crystal & case & method & remark & zero-point energy correction to the pre-reaction complex energy (relative to the free gas and the empty glass) [eV] \\
\hline
amorphous SiOₓ with x = 1.75 (modelled as Si40O70) & reaction Si-Si + NH3 → Si-NH2 + H-Si of one molecule with one Si-Si bond, at one 2.35 Å bond picked as typical, with the attacked Si bonded to 3 O and 1 Si, and the leaving Si to 3 O and 1 Si at angles of 102°, 103° and 132° to the bond & r2SCAN+rVV10 & the glass is a bond-switching model & 0.08 \\